Calculated properties

r²SCAN run on Ba1 O4 Tm2 (space group Pnma) finished: highest polar longitudinal optical phonon frequency = 584 cm-1